At the PBEsol ΔSCF on r2SCAN+rVV10 geometries level, a C atom (in C9H9O3Ru; bonded to O and Ru, and to Pt of the surface; C-O 1.17 Å, C-Ru 2.18 Å, C-surface Pt 2.02 Å) of the adsorbed product of the step Ru(dmbd)(CO)3 → C9H9O3Ru* + H* (Ru(dmbd)(CO)3 dissociates at a C-H bond of one of the diene's methyls; dmbd = 2,3-dimethylbutadiene) on Pt(111) with one fcc-bound O atom per four top-layer Pt atoms (2×2 periodicity) (coverage 0.94 per nm²) (remark: its lab check passed, but had no case like this; the program warned about the relaxation's electronic state; the product may have lower forms) shows a BE(C 1s) relative to the Fermi edge with single-line experimental calibration of 285.64 eV. At the r2SCAN ΔSCF on r2SCAN+rVV10 geometries level, a C atom (in C5H8O2; bonded to H and 2 C) of reacted acetylacetone (enol) (turned into C6H11O2 (with CH3 from the slab, on Si)) on amorphous SiO2 (OSiMe3: 2.1 nm⁻², OH: 2.1 nm⁻²) (coverage 0.69 per nm²) (remark: its lab check passed, but had no case like this; one small patch, and a learned potential made the glass; the surface is metastable, as it has a lower form; other products may be lower) shows a C 1s BE (vs. E_vac of the adsorbate-free surface, one-point calibration to experiment) of 288.72 eV. According to PBEsol ΔSCF on r2SCAN+rVV10 geometries, a C atom (bonded to H and 2 C, and to Ru of the surface; one of 4 alike) of intact adsorbed HfCp2Cl2 on bare (0001)-oriented ruthenium surface (coverage 0.99 per nm²) (remark: its lab check passed, but had no case like this; partly dissociated, with a bond stretched by over 18%) has a BE(C 1s) relative to the Fermi edge with single-line experimental calibration of 284.28 eV. At the RPBE ΔSCF on r2SCAN+rVV10 geometries level, a C atom (bonded to 2 H and 2 C; one of 2 alike) of intact adsorbed BuSH on bare Co(0001) (coverage 1.19 per nm²) (remark: its lab check passed, but had no case like this; at best metastable, as a reacted form is lower; the hole is probably overscreened in this small cell) shows a BE(C 1s) relative to the Fermi edge with single-line experimental calibration of 285.07 eV. At the LAK ΔSCF on r2SCAN geometries level, an added C atom (bonded to 5 Ti at 2.04 to 2.16 Å; in the electrode's outer plane) at C on N's site (in the electrode's outer plane) in a stack of TiN(001)/HfO2(010)/TiN(001) heterostructure with HfO2 in the monoclinic phase (remark: atoms' shifts narrowly missed their lab check; one small model of the interface; the stack has a lower, rebuilt form; the oxide's binding energies are probably too high) shows a C 1s CEBE (zero at E_F, scale calibrated to one measured line) of 281.83 eV. At the r2SCAN ΔSCF on r2SCAN+rVV10 geometries level, a C atom (bonded to 3 H and C) of intact adsorbed Pt(MeCp)Me3 on bare (110)-oriented molybdenum surface (coverage 0.89 per nm²) (remark: its lab check passed, but had no case like this; partly dissociated, with a bond stretched by over 18%) shows a BE(C 1s) relative to the Fermi edge with single-line experimental calibration of 285.05 eV. At the HSE06 ΔSCF on r2SCAN+rVV10 geometries level, a C atom (in CH4GaO; bonded to 3 H and Ga) of the adsorbed product of the step O-GaMe2* + H2O → O-GaMe(OH)* + CH4 (earlier: GaMe3 binds at O-H and loses Me as CH4) on hydroxylated w-ZnO(0001) with a bridging OH coverage of 5.6 nm⁻² (coverage 0.92 per nm²) (remark: its lab check passed, but had no case like this; the slab has an unscreened polarization field; the slab's own field lowers the top's lines by roughly 0.2 eV against the substrate's; the product may have lower forms) shows a C 1s BE (vs. E_vac of the adsorbate-free surface, one-point calibration to experiment) of 287.57 eV. According to PBEsol ΔSCF on r2SCAN+rVV10 geometries, a C atom (bonded to 2 H, C and Al; one of 3 alike) of intact adsorbed AlEt3 on silicon (100) surface in the 2×1 reconstruction with one fluorine atom bonded to each dimer atom (coverage 0.85 per nm²) (remark: its lab check passed, but had no case like this; at best metastable, as a reacted form is lower) has a C 1s BE (vs. E_vac of the adsorbate-free surface, one-point calibration to experiment) of 288.39 eV.